Relaxed structures from a DFT study of the reaction O-H* + O-AlMe(OiPr)* → (O)2Al(OiPr)* + CH4 (later ligand exchange; following O-H* + AlMe2(OiPr) → O-AlMe(OiPr)* + CH4; the grafted Al is bonded to one O and one OH of the surface) on hydroxylated monoclinic HfO2(-111), with 2.3 terminal OH and 2.3 bridging OH per nm²

They can include metastable forms and reference structures, such as a clean host or a free molecule. Learned potentials proposed many of the starting structures, and made any amorphous part.

A slab (AlC4H21Hf36O79), relaxed in r2SCAN+rVV10 with the first 45 atoms held:
141
Lattice="11.8704 0 0 -4.9449 11.0328 0 0 0 27.5" pbc="T T F"
H 5.751 0.775 6.004
H 0.148 4.439 6
H 6.411 8.122 6.001
O 6.536 0.742 6.556
O 0.933 4.409 6.553
O 7.196 8.091 6.554
H 7.313 2.317 6.789
H 1.708 5.995 6.787
H -3.897 9.674 6.787
O 7.827 3.063 7.194
O 2.221 6.74 7.193
O -3.384 10.418 7.194
O 10.59 0.437 7.717
O 4.985 4.115 7.717
O -0.62 7.793 7.717
O 4.18 0.523 7.891
O -1.425 4.201 7.891
O 4.84 7.878 7.891
O 1.743 1.992 8.309
Hf 9.5 2.307 8.263
O 8.008 5.67 8.308
Hf 3.895 5.984 8.263
O 2.403 9.348 8.307
Hf -1.71 9.662 8.263
Hf 6.26 0.164 8.485
O 8.253 0.694 8.528
Hf 3.756 2.563 8.468
Hf 0.655 3.841 8.484
O 2.648 4.372 8.528
Hf -1.849 6.241 8.467
Hf 6.92 7.519 8.484
O -2.957 8.05 8.527
Hf 4.416 9.918 8.467
Hf 0.508 0.409 8.787
Hf 6.774 4.087 8.787
Hf 1.168 7.764 8.787
O 5.817 2.115 9.188
O 0.213 5.793 9.187
O 6.478 9.47 9.187
O -0.555 2.245 9.378
O 5.71 5.923 9.378
O 0.105 9.6 9.378
O 8.502 3.201 9.728
O 2.897 6.879 9.728
O -2.708 10.556 9.728
O 3.695 2.764 10.434
O -1.902 6.441 10.434
O 4.359 10.115 10.434
O 6.609 0.143 10.786
O 1.009 3.825 10.788
O 7.273 7.517 10.796
O 0.207 0.295 10.939
O 6.466 3.98 10.944
O 0.864 7.652 10.938
Hf 5.491 1.981 11.294
Hf -0.108 5.652 11.295
Hf 6.148 9.33 11.292
Hf -0.269 2.275 11.545
Hf 0.387 9.626 11.544
O 4.224 0.411 11.617
O -1.376 4.089 11.621
Hf 5.994 5.962 11.585
O 4.882 7.77 11.612
O 9.625 1.679 11.667
Hf 8.509 3.498 11.749
O 4.021 5.357 11.685
O -1.596 9.036 11.668
Hf -2.695 10.855 11.746
Hf 2.915 7.168 11.76
Hf 8.359 0.123 11.975
Hf 2.756 3.794 11.985
Hf -2.847 7.463 11.979
O 8.042 5.477 12.336
O 1.77 1.792 12.356
O 2.422 9.143 12.356
O 7.234 1.954 12.491
O 1.636 5.63 12.507
O -3.98 9.31 12.539
O 4.543 2.998 12.844
O -1.046 6.686 12.842
O 5.219 10.362 12.842
O -0.285 2.512 13.578
O 5.984 6.234 13.607
O 0.347 9.858 13.581
O 8.808 3.507 13.913
O -2.409 10.873 13.914
O 3.209 7.198 13.963
O 2.417 3.649 14.082
O -3.158 7.343 14.076
O 3.073 11.027 14.053
Hf 1.469 1.683 14.513
Hf 7.715 5.352 14.497
Hf 2.121 9.029 14.495
O 5.587 1.369 14.735
O -0.007 5.061 14.715
Hf -3.627 9.284 14.743
Hf 7.584 1.917 14.793
Hf 4.491 3.204 14.808
Hf 1.992 5.599 14.801
Hf -1.108 6.871 14.805
O 6.269 8.756 14.817
Hf 5.149 10.581 14.797
O 0.257 0.086 15.027
Hf -1.264 3.467 15.03
O 6.5 3.736 14.969
O 0.893 7.444 15.021
Hf -0.605 10.817 15.042
Hf 5.002 7.151 15.198
O 9.659 1.561 15.413
O 4.048 5.212 15.418
O -1.61 8.934 15.467
O 3.897 9.08 15.514
O 3.257 1.652 15.579
O -2.325 5.33 15.563
O 6.797 6.292 16.028
O 0.415 2.714 16.098
O 1.07 10.058 16.102
H 0.928 3.469 16.493
H 1.589 10.812 16.492
O 7.3 1.323 16.726
O 1.678 5.012 16.73
O -3.882 8.706 16.86
H 8.1 1.29 17.256
H 2.472 4.976 17.27
H -3.007 8.771 17.261
O 5.264 7.622 17.388
Al 7.033 7.265 17.456
H 2.6 7.586 17.527
H 4.281 9.383 17.779
C 4.456 8.42 18.27
C 3.122 7.735 18.475
H 8.796 5.994 18.765
C 7.883 6.53 19.043
H 3.266 6.761 18.951
H 2.472 8.34 19.11
H 6.145 9.155 19.415
H 7.239 5.805 19.549
C 5.187 8.653 19.579
H 8.164 7.281 19.787
H 5.372 7.711 20.099
H 4.588 9.294 20.229

A slab (AlC4H21Hf36O79), relaxed in r2SCAN+rVV10 with the first 45 atoms held:
141
Lattice="11.8704 0 0 -4.9449 11.0328 0 0 0 27.5" pbc="T T F"
H 5.751 0.775 6.004
H 0.148 4.439 6
H 6.411 8.122 6.001
O 6.536 0.742 6.556
O 0.933 4.409 6.553
O 7.196 8.091 6.554
H 7.313 2.317 6.789
H 1.708 5.995 6.787
H -3.897 9.674 6.787
O 7.827 3.063 7.194
O 2.221 6.74 7.193
O -3.384 10.418 7.194
O 10.59 0.437 7.717
O 4.985 4.115 7.717
O -0.62 7.793 7.717
O 4.18 0.523 7.891
O -1.425 4.201 7.891
O 4.84 7.878 7.891
O 1.743 1.992 8.309
Hf 9.5 2.307 8.263
O 8.008 5.67 8.308
Hf 3.895 5.984 8.263
O 2.403 9.348 8.307
Hf -1.71 9.662 8.263
Hf 6.26 0.164 8.485
O 8.253 0.694 8.528
Hf 3.756 2.563 8.468
Hf 0.655 3.841 8.484
O 2.648 4.372 8.528
Hf -1.849 6.241 8.467
Hf 6.92 7.519 8.484
O -2.957 8.05 8.527
Hf 4.416 9.918 8.467
Hf 0.508 0.409 8.787
Hf 6.774 4.087 8.787
Hf 1.168 7.764 8.787
O 5.817 2.115 9.188
O 0.213 5.793 9.187
O 6.478 9.47 9.187
O -0.555 2.245 9.378
O 5.71 5.923 9.378
O 0.105 9.6 9.378
O 8.502 3.201 9.728
O 2.897 6.879 9.728
O -2.708 10.556 9.728
O 3.697 2.753 10.433
O -1.909 6.441 10.431
O 4.354 10.12 10.433
O 6.607 0.146 10.795
O 1.011 3.815 10.784
O 7.273 7.498 10.787
O 0.206 0.3 10.936
O 6.473 3.979 10.937
O 0.866 7.661 10.943
Hf 5.494 1.973 11.292
Hf -0.108 5.649 11.283
Hf 6.148 9.333 11.291
Hf -0.269 2.27 11.543
Hf 5.996 5.954 11.546
O 4.227 0.411 11.641
O -1.378 4.086 11.611
O 4.887 7.768 11.618
Hf 0.388 9.636 11.6
O 9.624 1.681 11.674
Hf 8.513 3.494 11.749
O 4.021 5.362 11.669
Hf 2.902 7.181 11.749
O -1.584 9.03 11.686
Hf -2.69 10.84 11.758
Hf 8.356 0.121 11.983
Hf 2.761 3.801 11.971
Hf -2.851 7.472 11.983
O 1.78 1.776 12.367
O 8.038 5.47 12.36
O 2.426 9.156 12.365
O 7.232 1.954 12.508
O 1.632 5.636 12.488
O -3.974 9.31 12.485
O 4.568 3.017 12.834
O -1.052 6.664 12.825
O 5.202 10.363 12.838
O -0.276 2.526 13.571
O 5.986 6.206 13.583
O 0.354 9.873 13.64
O 8.81 3.515 13.917
O 3.21 7.193 13.912
O 2.433 3.684 14.049
O -2.387 10.846 14
O -3.163 7.338 14.083
O 3.087 11.028 14.084
Hf 1.474 1.676 14.501
Hf 7.749 5.363 14.504
Hf 2.102 9.036 14.513
O 0.014 5.028 14.723
O 6.239 8.751 14.711
O 5.599 1.418 14.808
Hf 7.598 1.934 14.814
Hf 4.508 3.257 14.787
Hf 2.005 5.596 14.797
Hf -1.073 6.809 14.778
Hf -3.684 9.283 14.804
Hf 5.13 10.572 14.798
O 0.213 0.105 14.972
Hf -1.255 3.44 15.038
O 6.525 3.79 15.009
Hf 4.996 7.151 15.033
O 0.922 7.411 15.002
Hf -0.605 10.908 15.192
O 9.668 1.567 15.413
O 4.067 5.261 15.426
O 3.264 1.771 15.522
O -1.449 8.785 15.465
O -2.326 5.309 15.565
O 3.927 9.014 15.567
O 0.43 2.695 16.1
O 6.708 6.424 16.1
O 1.165 10.067 16.1
H 0.946 3.455 16.487
H 7.231 7.141 16.523
H 1.677 10.783 16.545
O 1.703 4.981 16.72
O -3.704 8.838 16.727
O 7.357 1.385 16.76
Al -2.018 8.901 17.184
O -1.472 10.631 17.174
H 8.168 1.36 17.275
H 2.483 4.958 17.28
H 2.748 1.419 17.76
H -0.903 6.69 17.921
H 5.231 1.413 18.03
C 3.244 0.565 18.227
C -1.216 7.62 18.414
C 4.578 0.995 18.799
H -3.56 10.66 18.812
H -0.315 8.025 18.882
H 5.093 0.14 19.244
H -1.901 7.318 19.211
C -2.623 10.989 19.267
H 4.431 1.751 19.574
H -2.145 10.138 19.764
H 2.085 0.695 20.035

A slab (AlC4H21Hf36O79), relaxed in r2SCAN+rVV10 with the first 45 atoms held:
141
Lattice="11.8704 0 0 -4.9449 11.0328 0 0 0 27.5" pbc="T T F"
H 5.751 0.775 6.004
H 0.148 4.439 6
H 6.411 8.122 6.001
O 6.536 0.742 6.556
O 0.933 4.409 6.553
O 7.196 8.091 6.554
H 7.313 2.317 6.789
H 1.708 5.995 6.787
H -3.897 9.674 6.787
O 7.827 3.063 7.194
O 2.221 6.74 7.193
O -3.384 10.418 7.194
O 10.59 0.437 7.717
O 4.985 4.115 7.717
O -0.62 7.793 7.717
O 4.18 0.523 7.891
O -1.425 4.201 7.891
O 4.84 7.878 7.891
O 1.743 1.992 8.309
Hf 9.5 2.307 8.263
O 8.008 5.67 8.308
Hf 3.895 5.984 8.263
O 2.403 9.348 8.307
Hf -1.71 9.662 8.263
Hf 6.26 0.164 8.485
O 8.253 0.694 8.528
Hf 3.756 2.563 8.468
Hf 0.655 3.841 8.484
O 2.648 4.372 8.528
Hf -1.849 6.241 8.467
Hf 6.92 7.519 8.484
O -2.957 8.05 8.527
Hf 4.416 9.918 8.467
Hf 0.508 0.409 8.787
Hf 6.774 4.087 8.787
Hf 1.168 7.764 8.787
O 5.817 2.116 9.188
O 0.213 5.793 9.187
O 6.478 9.47 9.187
O -0.556 2.245 9.378
O 5.71 5.923 9.378
O 0.104 9.6 9.378
O 8.502 3.201 9.728
O 2.897 6.879 9.728
O -2.708 10.556 9.728
O 3.698 2.759 10.435
O -1.91 6.442 10.433
O 4.363 10.118 10.433
O 6.613 0.161 10.795
O 1.004 3.821 10.786
O 7.275 7.502 10.788
O 0.204 0.297 10.937
O 6.473 3.972 10.939
O 0.861 7.657 10.942
Hf 5.487 1.976 11.294
Hf -0.114 5.659 11.293
Hf 6.157 9.33 11.295
Hf -0.273 2.272 11.543
Hf 5.996 5.953 11.546
O 4.222 0.415 11.615
O -1.382 4.089 11.616
O 4.889 7.767 11.621
Hf 0.389 9.639 11.584
O 9.615 1.681 11.669
Hf 8.515 3.5 11.746
O 4.02 5.357 11.667
Hf 2.904 7.176 11.749
O -1.584 9.034 11.686
Hf -2.691 10.846 11.76
Hf 8.364 0.107 11.979
Hf 2.754 3.801 11.976
Hf -2.849 7.471 11.986
O 2.438 9.154 12.335
O 1.761 1.788 12.356
O 8.035 5.469 12.356
O 7.23 1.955 12.538
O 1.629 5.632 12.491
O -3.969 9.307 12.506
O 4.557 3.008 12.844
O -1.063 6.675 12.844
O 5.219 10.361 12.842
O -0.314 2.507 13.58
O 5.981 6.192 13.579
O 0.381 9.907 13.606
O 8.8 3.518 13.913
O 3.204 7.185 13.913
O -2.396 10.876 13.96
O 2.412 3.673 14.053
O -3.189 7.327 14.083
O 3.107 11.021 14.075
Hf 1.459 1.675 14.494
Hf 7.734 5.36 14.514
Hf 2.112 9.029 14.499
Hf 7.581 1.929 14.742
O -0.018 5.047 14.737
O 6.261 8.74 14.724
O 5.606 1.399 14.81
Hf 4.486 3.224 14.801
Hf 1.979 5.595 14.794
Hf -1.114 6.88 14.807
Hf -3.612 9.279 14.803
Hf 5.157 10.55 14.805
O 0.231 0.091 15.014
Hf -1.266 3.462 15.043
O 6.521 3.764 15.029
Hf 5.001 7.145 15.032
O 0.897 7.413 14.972
Hf -0.605 10.826 15.187
O 4.055 5.24 15.415
O -1.554 8.887 15.413
O 9.598 1.58 15.468
O 3.233 1.727 15.514
O -2.349 5.329 15.579
O 3.942 9.007 15.564
O 1.2 9.973 16.03
O 0.409 2.704 16.101
O 6.683 6.394 16.101
H 0.929 3.459 16.489
H 7.195 7.146 16.498
O 1.698 4.992 16.726
O 7.96 8.711 16.739
O 7.315 1.351 16.855
H 2.503 4.949 17.249
H 8.182 1.424 17.272
H -3.103 8.648 17.257
O 4.57 0.244 17.358
Al 1.401 10.955 17.456
H 2.782 1.156 17.745
H 4.568 2.889 17.758
C 3.719 0.959 18.271
C 4.357 2.284 18.645
H 3.224 10.023 18.981
C 2.174 10.305 19.117
H 5.303 2.129 19.174
H -1.935 10.169 19.176
H 3.696 2.858 19.297
C 3.447 0.088 19.483
H 1.655 9.412 19.477
H 7.094 0.005 19.929
H -0.575 10.916 20.031
H 2.746 0.584 20.158

A slab (AlC3H17Hf36O79), relaxed in r2SCAN+rVV10 with the first 45 atoms held:
136
Lattice="11.8704 0 0 -4.9449 11.0328 0 0 0 27.5" pbc="T T F"
H 5.751 0.775 6.004
H 0.148 4.439 6
H 6.411 8.122 6.001
O 6.536 0.742 6.556
O 0.933 4.409 6.553
O 7.196 8.091 6.554
H 7.313 2.317 6.789
H 1.708 5.995 6.787
H -3.897 9.674 6.787
O 7.827 3.063 7.194
O 2.221 6.74 7.193
O -3.384 10.418 7.194
O 10.59 0.437 7.717
O 4.985 4.115 7.717
O -0.62 7.793 7.717
O 4.18 0.523 7.891
O -1.425 4.201 7.891
O 4.84 7.878 7.891
O 1.743 1.992 8.309
Hf 9.5 2.307 8.263
O 8.008 5.67 8.308
Hf 3.895 5.984 8.263
O 2.403 9.348 8.307
Hf -1.71 9.662 8.263
Hf 6.26 0.164 8.485
O 8.253 0.694 8.528
Hf 3.756 2.563 8.468
Hf 0.655 3.841 8.484
O 2.648 4.372 8.528
Hf -1.849 6.241 8.467
Hf 6.92 7.519 8.484
O -2.957 8.05 8.527
Hf 4.416 9.918 8.467
Hf 0.508 0.409 8.787
Hf 6.774 4.087 8.787
Hf 1.168 7.764 8.787
O 5.817 2.116 9.188
O 0.213 5.793 9.187
O 6.478 9.47 9.187
O -0.556 2.245 9.378
O 5.71 5.923 9.378
O 0.104 9.6 9.378
O 8.502 3.201 9.728
O 2.897 6.879 9.728
O -2.708 10.556 9.728
O 3.713 2.776 10.439
O -1.903 6.454 10.43
O 4.354 10.129 10.436
O 6.617 0.157 10.794
O 1.018 3.824 10.788
O 7.27 7.5 10.778
O 0.202 0.299 10.938
O 6.471 3.973 10.942
O 0.867 7.664 10.942
Hf 5.501 1.973 11.296
Hf -0.111 5.657 11.292
Hf 6.145 9.331 11.291
Hf -0.269 2.281 11.535
Hf 5.998 5.955 11.545
O 4.219 0.412 11.59
O -1.385 4.094 11.578
O 4.881 7.767 11.61
Hf 0.39 9.643 11.57
O 9.624 1.687 11.691
O 4.026 5.351 11.697
O -1.58 9.031 11.689
Hf -2.696 10.839 11.747
Hf 8.511 3.498 11.75
Hf 2.902 7.183 11.758
Hf 8.358 0.123 12.001
Hf 2.762 3.793 11.986
Hf -2.853 7.471 11.976
O 1.782 1.781 12.345
O 8.036 5.476 12.346
O 2.417 9.165 12.37
O 7.232 1.956 12.538
O 1.632 5.635 12.492
O -3.982 9.296 12.49
O -1.062 6.67 12.842
O 5.203 10.355 12.845
O 4.569 2.943 12.885
O -0.243 2.605 13.546
O 5.998 6.224 13.573
O 0.358 9.968 13.606
O 8.851 3.571 13.917
O 3.211 7.189 13.919
O -2.42 10.827 13.92
O 8.045 0.014 14.111
O 2.435 3.685 14.067
O -3.171 7.339 14.077
Hf 1.458 1.678 14.467
Hf 7.748 5.376 14.506
Hf 2.114 9.068 14.542
O 0.012 5.087 14.737
O 6.255 8.737 14.715
Hf 7.731 1.978 14.842
Hf 4.509 3.231 14.828
Hf 2.003 5.615 14.786
Hf -1.101 6.881 14.805
Hf -3.652 9.267 14.797
Hf 5.155 10.562 14.807
O 6.532 3.776 14.944
O 0.244 0.091 14.989
Hf -1.218 3.497 15.039
Hf 5.005 7.146 15.033
O 0.898 7.453 14.968
O 5.662 1.377 15.141
Hf -0.703 10.738 15.137
O 9.771 1.582 15.288
O 3.243 1.666 15.434
O 4.078 5.231 15.409
O -1.569 8.897 15.458
O -2.323 5.354 15.584
O 3.942 9.004 15.565
O 0.459 2.723 16.085
O 6.687 6.388 16.098
O 1.178 10.032 16.061
H 0.975 3.474 16.48
H 7.195 7.136 16.509
O 1.715 5.048 16.725
O 7.936 8.697 16.732
Al 6.225 0.598 16.772
O 7.607 1.567 16.805
H 2.502 5.036 17.276
H -3.139 8.658 17.27
H 3.506 2.998 17.443
O 4.648 0.411 17.506
H 1.989 1.011 17.634
H 5.169 2.946 18.117
C 4.121 2.674 18.287
C 3.961 1.173 18.504
C 2.508 0.747 18.557
H -2.511 10.702 18.71
H 3.782 3.225 19.167
H 1.993 1.243 19.381
H 4.433 0.918 19.462

A slab (AlC3H17Hf36O79), relaxed in r2SCAN+rVV10 with the first 45 atoms held:
136
Lattice="11.8704 0 0 -4.9449 11.0328 0 0 0 27.5" pbc="T T F"
H 5.751 0.775 6.004
H 0.148 4.439 6
H 6.411 8.122 6.001
O 6.536 0.742 6.556
O 0.933 4.409 6.553
O 7.196 8.091 6.554
H 7.313 2.317 6.789
H 1.708 5.995 6.787
H -3.897 9.674 6.787
O 7.827 3.063 7.194
O 2.221 6.74 7.193
O -3.384 10.418 7.194
O 10.59 0.437 7.717
O 4.985 4.115 7.717
O -0.62 7.793 7.717
O 4.18 0.523 7.891
O -1.425 4.201 7.891
O 4.84 7.878 7.891
O 1.743 1.992 8.309
Hf 9.5 2.307 8.263
O 8.008 5.67 8.308
Hf 3.895 5.984 8.263
O 2.403 9.348 8.307
Hf -1.71 9.662 8.263
Hf 6.26 0.164 8.485
O 8.253 0.694 8.528
Hf 3.756 2.563 8.468
Hf 0.655 3.841 8.484
O 2.648 4.372 8.528
Hf -1.849 6.241 8.467
Hf 6.92 7.519 8.484
O -2.957 8.05 8.527
Hf 4.416 9.918 8.467
Hf 0.508 0.409 8.787
Hf 6.774 4.087 8.787
Hf 1.168 7.764 8.787
O 5.817 2.116 9.188
O 0.213 5.793 9.187
O 6.478 9.47 9.187
O -0.556 2.245 9.378
O 5.71 5.923 9.378
O 0.104 9.6 9.378
O 8.502 3.201 9.728
O 2.897 6.879 9.728
O -2.708 10.556 9.728
O 3.712 2.774 10.439
O -1.902 6.455 10.43
O 4.355 10.128 10.436
O 6.617 0.156 10.794
O 1.017 3.823 10.787
O 7.271 7.501 10.779
O 0.202 0.299 10.937
O 6.47 3.972 10.943
O 0.867 7.664 10.941
Hf 5.501 1.973 11.296
Hf -0.111 5.657 11.291
Hf 6.145 9.331 11.291
Hf -0.269 2.28 11.536
Hf 5.998 5.954 11.544
O 4.22 0.412 11.595
O -1.386 4.094 11.579
O 4.882 7.767 11.613
Hf 0.392 9.642 11.571
O 9.623 1.687 11.692
O 4.026 5.351 11.695
O -1.579 9.033 11.692
Hf -2.696 10.842 11.747
Hf 8.511 3.497 11.751
Hf 2.902 7.183 11.758
Hf 8.358 0.121 12.001
Hf 2.76 3.794 11.984
Hf -2.852 7.471 11.976
O 1.78 1.781 12.347
O 8.036 5.476 12.346
O 2.418 9.163 12.37
O 7.23 1.953 12.539
O 1.631 5.638 12.49
O -3.98 9.297 12.492
O -1.061 6.671 12.842
O 5.205 10.356 12.845
O 4.566 2.941 12.883
O -0.244 2.607 13.547
O 5.996 6.218 13.573
O 0.363 9.966 13.609
O 8.849 3.57 13.917
O 3.209 7.186 13.921
O -2.421 10.832 13.923
O 8.045 0.009 14.111
O 2.431 3.692 14.06
O -3.168 7.339 14.077
Hf 1.454 1.682 14.477
Hf 7.744 5.372 14.506
Hf 2.116 9.065 14.547
O 0.009 5.089 14.737
O 6.255 8.733 14.706
Hf 7.731 1.973 14.841
Hf 4.503 3.234 14.824
Hf 1.999 5.614 14.788
Hf -1.102 6.88 14.804
Hf -3.652 9.265 14.795
Hf 5.156 10.56 14.807
O 6.531 3.769 14.942
O 0.245 0.085 14.997
Hf -1.221 3.497 15.039
Hf 5.005 7.143 15.032
O 0.896 7.451 14.974
O 5.657 1.367 15.146
Hf -0.704 10.749 15.125
O 9.772 1.58 15.283
O 3.237 1.688 15.433
O 4.076 5.227 15.414
O -1.57 8.905 15.465
O -2.326 5.355 15.583
O 3.946 9 15.566
O 0.45 2.724 16.087
O 6.683 6.381 16.095
O 1.192 10.023 16.073
H 0.972 3.472 16.482
H 7.191 7.135 16.502
O 1.716 5.034 16.725
O 7.921 8.671 16.727
Al 6.22 0.6 16.772
O 7.612 1.554 16.799
H 2.508 5 17.267
H -3.172 8.619 17.288
O 4.612 0.537 17.439
H -2.929 10.895 17.686
H -1.079 9.08 18.044
H 2.323 1.498 18.275
C 2.471 0.441 18.496
C 3.947 0.119 18.63
C -0.742 9.677 18.895
H 0.324 9.477 19.028
H 1.936 0.193 19.414
H 4.362 0.71 19.457
H -1.269 9.349 19.793

A slab (AlC3H17Hf36O79), relaxed in r2SCAN+rVV10 with the first 45 atoms held:
136
Lattice="11.8704 0 0 -4.9449 11.0328 0 0 0 27.5" pbc="T T F"
H 5.751 0.775 6.004
H 0.148 4.439 6
H 6.411 8.122 6.001
O 6.536 0.742 6.556
O 0.933 4.409 6.553
O 7.196 8.091 6.554
H 7.313 2.317 6.789
H 1.708 5.995 6.787
H -3.897 9.674 6.787
O 7.827 3.063 7.194
O 2.221 6.74 7.193
O -3.384 10.418 7.194
O 10.59 0.437 7.717
O 4.985 4.115 7.717
O -0.62 7.793 7.717
O 4.18 0.523 7.891
O -1.425 4.201 7.891
O 4.84 7.878 7.891
O 1.743 1.992 8.309
Hf 9.5 2.307 8.263
O 8.008 5.67 8.308
Hf 3.895 5.984 8.263
O 2.403 9.348 8.307
Hf -1.71 9.662 8.263
Hf 6.26 0.164 8.485
O 8.253 0.694 8.528
Hf 3.756 2.563 8.468
Hf 0.655 3.841 8.484
O 2.648 4.372 8.528
Hf -1.849 6.241 8.467
Hf 6.92 7.519 8.484
O -2.957 8.05 8.527
Hf 4.416 9.918 8.467
Hf 0.508 0.409 8.787
Hf 6.774 4.087 8.787
Hf 1.168 7.764 8.787
O 5.817 2.116 9.188
O 0.213 5.793 9.187
O 6.478 9.47 9.187
O -0.556 2.245 9.378
O 5.71 5.923 9.378
O 0.104 9.6 9.378
O 8.502 3.201 9.728
O 2.897 6.879 9.728
O -2.708 10.556 9.728
O 3.711 2.773 10.438
O -1.903 6.455 10.43
O 4.355 10.129 10.436
O 6.617 0.156 10.795
O 1.016 3.823 10.787
O 7.271 7.501 10.779
O 0.202 0.299 10.937
O 6.471 3.972 10.942
O 0.867 7.664 10.943
Hf 5.502 1.971 11.293
Hf -0.111 5.657 11.292
Hf 6.145 9.332 11.291
Hf -0.27 2.28 11.536
Hf 5.998 5.954 11.545
O 4.22 0.412 11.594
O -1.385 4.093 11.581
O 4.882 7.767 11.611
Hf 0.391 9.642 11.575
O 9.623 1.687 11.691
O 4.026 5.351 11.694
O -1.58 9.032 11.691
Hf -2.696 10.841 11.747
Hf 8.511 3.497 11.751
Hf 2.902 7.183 11.758
Hf 8.358 0.122 12.003
Hf 2.759 3.794 11.981
Hf -2.852 7.471 11.976
O 1.78 1.782 12.346
O 8.037 5.475 12.346
O 2.42 9.164 12.37
O 7.23 1.955 12.539
O 1.631 5.636 12.49
O -3.98 9.298 12.49
O -1.062 6.67 12.843
O 5.204 10.357 12.845
O 4.567 2.944 12.876
O -0.246 2.6 13.55
O 5.996 6.22 13.573
O 0.362 9.961 13.61
O 8.85 3.568 13.918
O 3.211 7.185 13.92
O -2.421 10.835 13.927
O 8.046 0.014 14.113
O 2.434 3.687 14.059
O -3.172 7.337 14.076
Hf 1.457 1.681 14.473
Hf 7.748 5.375 14.505
Hf 2.114 9.064 14.542
O 0.011 5.084 14.74
O 6.255 8.736 14.708
Hf 7.726 1.977 14.845
Hf 4.508 3.235 14.813
Hf 2 5.612 14.788
Hf -1.102 6.879 14.805
Hf -3.653 9.266 14.795
Hf 5.155 10.561 14.808
O 6.53 3.775 14.94
O 0.243 0.09 14.992
Hf -1.22 3.494 15.042
Hf 5.006 7.145 15.032
O 0.899 7.448 14.973
O 5.659 1.376 15.133
Hf -0.708 10.738 15.142
O 9.764 1.581 15.301
O 3.243 1.684 15.443
O 4.079 5.226 15.412
O -1.572 8.894 15.453
O -2.324 5.353 15.583
O 3.945 9.002 15.564
O 0.455 2.719 16.088
O 6.687 6.388 16.096
O 1.19 10.026 16.063
H 0.978 3.467 16.483
H 7.196 7.136 16.508
O 1.723 5.025 16.724
O 7.929 8.702 16.73
Al 6.211 0.592 16.768
O 7.584 1.573 16.813
H 2.516 5.004 17.265
H -3.154 8.678 17.281
O 4.593 0.368 17.43
H 1.93 0.378 17.577
H 3.625 2.164 17.771
C 3.802 1.206 18.281
C 2.465 0.535 18.516
H -2.331 10.599 19.002
H 1.829 1.151 19.154
H 5.529 1.935 19.364
C 4.567 1.456 19.568
H 4.751 0.512 20.086
H 4 2.111 20.231
